Calculated properties

Formula, Symmetry, Case, Method, Remark, Cu 2p core-electron binding energy shift (ΔCEBE) relative to the pristine lattice [eV], Initial-state contribution to the Cu 2p core-level shift relative to the perfect crystal [eV], Final-state term of the Cu 2p CLS (referenced to the defect-free bulk) [eV]
Cu2O, Pn-3m, "Mg on Cu's site next to a vacancy of O, charge -1, atom: Cu with 1 O at 1.94 Å and 3 Cu at 2.41 to 2.48 Å, bonded to the defect's own Cu", r2SCAN ΔSCF, "such values missed their lab check, which had only other elements", -0.60, -0.51, -0.09